DFT results

r²SCAN predicts that Zr2Ni2Zn3 [C2/m, monoclinic] has an elastic stiffness constant C46 of -7.2 GPa.

r²SCAN+rVV10 predicts that C2H10N2Nd2O16S4 [P-1, triclinic] has an elastic stiffness constant C45 of 3.0 GPa, an elastic stiffness constant C46 of -5.9 GPa and an elastic stiffness constant C56 of -0.6 GPa.

r²SCAN gives BiAlO3 [P2_1/c, monoclinic] an elastic stiffness constant C11 of 190 GPa, an elastic stiffness constant C12 of 50.0 GPa, an elastic stiffness constant C13 of 44.5 GPa, an elastic stiffness constant C22 of 189 GPa, an elastic stiffness constant C23 of 18.5 GPa and an elastic stiffness constant C33 of 52.4 GPa.

r²SCAN+rVV10 predicts that Y4SnTe2Se [P2/m, monoclinic] has an elastic stiffness constant C11 of 118 GPa, an elastic stiffness constant C12 of 34.5 GPa, an elastic stiffness constant C13 of 49.6 GPa, an elastic stiffness constant C22 of 116 GPa, an elastic stiffness constant C23 of 49.6 GPa and an elastic stiffness constant C33 of 101 GPa.

r²SCAN gives Ca5Zn2Sb [I4/mcm] an elastic stiffness constant C11 of 54.3 GPa, an elastic stiffness constant C12 of 19.9 GPa, an elastic stiffness constant C13 of 29.3 GPa, an elastic stiffness constant C33 of 35.8 GPa, an elastic stiffness constant C44 of 27.0 GPa and an elastic stiffness constant C66 of 15.7 GPa.

r²SCAN+rVV10 predicts that La6PdSe5 [C2/m] has an elastic stiffness constant C46 of 15.1 GPa.

r²SCAN predicts that ordered YGa0.5Al1.5 [Pmm2, orthorhombic] has an elastic stiffness constant C11 of 82.3 GPa, an elastic stiffness constant C12 of 54.3 GPa, an elastic stiffness constant C13 of 54.3 GPa, an elastic stiffness constant C22 of 183 GPa, an elastic stiffness constant C23 of 36.8 GPa and an elastic stiffness constant C33 of 183 GPa.

r²SCAN gives NbNi4P16 [C2/c, monoclinic] an elastic stiffness constant C11 of 271 GPa, an elastic stiffness constant C12 of 74.1 GPa, an elastic stiffness constant C13 of 69.0 GPa, an elastic stiffness constant C22 of 228 GPa, an elastic stiffness constant C23 of 71.4 GPa and an elastic stiffness constant C33 of 258 GPa.

r²SCAN gives Y6Ge2PS3 [C2/m, monoclinic] an elastic stiffness constant C46 of -8.3 GPa.

r²SCAN predicts that Sr3ZnSb2O9 [P-3m1, trigonal] has an elastic stiffness constant C11 of 265 GPa, an elastic stiffness constant C12 of 95.1 GPa, an elastic stiffness constant C13 of 89.0 GPa, an elastic stiffness constant C33 of 280 GPa, an elastic stiffness constant C44 of 68.0 GPa and an elastic stiffness constant C14 of 11.9 GPa.

r²SCAN+U predicts that CoFeSb4O12 [Cmmm, orthorhombic] has an elastic stiffness constant C11 of 397 GPa, an elastic stiffness constant C12 of 18.8 GPa, an elastic stiffness constant C13 of 141 GPa, an elastic stiffness constant C22 of 404 GPa, an elastic stiffness constant C23 of 136 GPa and an elastic stiffness constant C33 of 415 GPa.

r²SCAN gives La4NiIr3 [Pmm2, orthorhombic] an elastic stiffness constant C11 of 121 GPa, an elastic stiffness constant C12 of 70.6 GPa, an elastic stiffness constant C13 of 58.1 GPa, an elastic stiffness constant C22 of 106 GPa, an elastic stiffness constant C23 of 71.0 GPa and an elastic stiffness constant C33 of 97.1 GPa.

r²SCAN predicts that V2Ru3Ir [P2/m] has an elastic stiffness constant C46 of 30.5 GPa.

r²SCAN+rVV10 gives AgTiPS5 [P-1, triclinic] an elastic stiffness constant C45 of 0.8 GPa, an elastic stiffness constant C46 of 2.1 GPa and an elastic stiffness constant C56 of 1.5 GPa.

r²SCAN+rVV10 predicts that MgSb2 [Immm, orthorhombic] has an elastic stiffness constant C44 of 25.1 GPa, an elastic stiffness constant C55 of 20.5 GPa and an elastic stiffness constant C66 of 36.1 GPa.

r²SCAN predicts that Ti6ON5 [C2/m, monoclinic] has an elastic stiffness constant C46 of 26.4 GPa.

r²SCAN predicts that Rh2Pt [Pnma, orthorhombic] has an elastic stiffness constant C11 of 476 GPa, an elastic stiffness constant C12 of 212 GPa, an elastic stiffness constant C13 of 153 GPa, an elastic stiffness constant C22 of 422 GPa, an elastic stiffness constant C23 of 209 GPa and an elastic stiffness constant C33 of 479 GPa.

r²SCAN predicts that Pd2Pt2Cu5 [P-1, triclinic] has an elastic stiffness constant C44 of 52.2 GPa, an elastic stiffness constant C55 of 46.3 GPa, an elastic stiffness constant C66 of 61.0 GPa, an elastic stiffness constant C14 of 2.0 GPa, an elastic stiffness constant C15 of 26.1 GPa and an elastic stiffness constant C16 of -0.5 GPa.

r²SCAN+U+rVV10 predicts that Ni3(PO4)2·8H2O [C2/m, monoclinic] has an elastic stiffness constant C44 of 31.7 GPa, an elastic stiffness constant C55 of 54.7 GPa, an elastic stiffness constant C66 of 23.5 GPa, an elastic stiffness constant C15 of 10.9 GPa, an elastic stiffness constant C25 of -1.4 GPa and an elastic stiffness constant C35 of 5.4 GPa.

r²SCAN+rVV10 gives C16H12CoN2O4 [Cc, monoclinic] an elastic stiffness constant C44 of 5.2 GPa, an elastic stiffness constant C55 of 4.8 GPa, an elastic stiffness constant C66 of 7.0 GPa, an elastic stiffness constant C15 of -4.9 GPa, an elastic stiffness constant C25 of -4.0 GPa and an elastic stiffness constant C35 of 0.5 GPa.

r²SCAN gives Ca4MgAu5 [P4/mmm, tetragonal] an elastic stiffness constant C11 of 83.4 GPa, an elastic stiffness constant C12 of 47.8 GPa, an elastic stiffness constant C13 of 48.0 GPa, an elastic stiffness constant C33 of 91.7 GPa, an elastic stiffness constant C44 of 22.0 GPa and an elastic stiffness constant C66 of 30.2 GPa.

r²SCAN predicts that Sc2CuGe [P2_1/m, monoclinic] has an elastic stiffness constant C44 of 75.4 GPa, an elastic stiffness constant C55 of 43.3 GPa, an elastic stiffness constant C66 of 71.9 GPa, an elastic stiffness constant C15 of 2.0 GPa, an elastic stiffness constant C25 of -6.2 GPa and an elastic stiffness constant C35 of 15.8 GPa.

r²SCAN predicts that Ba7Ir(BO3)6 [R-3, rhombohedral] has an elastic stiffness constant C11 of 100 GPa, an elastic stiffness constant C12 of 41.7 GPa, an elastic stiffness constant C13 of 61.2 GPa, an elastic stiffness constant C33 of 142 GPa, an elastic stiffness constant C44 of 32.9 GPa and an elastic stiffness constant C14 of -0.9 GPa.

r²SCAN+rVV10 gives Ba3SrPt [C2/m, monoclinic] an elastic stiffness constant C44 of 8.0 GPa, an elastic stiffness constant C55 of 1.9 GPa, an elastic stiffness constant C66 of 8.9 GPa, an elastic stiffness constant C15 of 2.9 GPa, an elastic stiffness constant C25 of -1.9 GPa and an elastic stiffness constant C35 of -0.4 GPa.